First-principles data

InGaZnO₄ (amorphous, low density, 4.75 g/cm³), Ga atom (bonded to 4 O at 1.82 to 1.87 Å) (the higher in coupling of 2 such), sample 5, generated by quenching, no defect introduced | LAK on r²SCAN geometries (remark: such values missed their lab check; a learned potential made the glass) | gallium-71 quadrupolar coupling C_Q: -5.2 MHz